Computed values

WC predicts that Y2PdAuAl4 (010) in Amm2 (10.9 Å slab) has a density of states within about 0.2 eV of the Fermi level of 0.435 states/eV per atom.